Simulation summary

o-Hf0.5Zr0.5O2(100)/a-SiO2 heterostructure, Zr atom (bonded to 1 H at 1.97 Å and 7 O at 2.03 to 2.38 Å; bonded to the added H; 1.0 Å into the orthorhombic Hf0.5Zr0.5O2 from the interface) at interstitial H (charge -1; 1.1 Å into the orthorhombic Hf0.5Zr0.5O2 from the interface) in a stack by DFT-HSE06 (remark: one small model of the interface; the alloy is an ordered stand-in) -> IAO partial charge on Zr in the ground state 1.54 e
a-ZrO2/a-SiO2 stack, Zr atom (bonded to 8 O at 2.04 to 2.53 Å; 2.1 Å into the amorphous ZrO2 from the interface) in a stack by DFT-HSE06 (remark: one small model of the interface) -> IAO partial charge on Zr in the ground state 1.62 e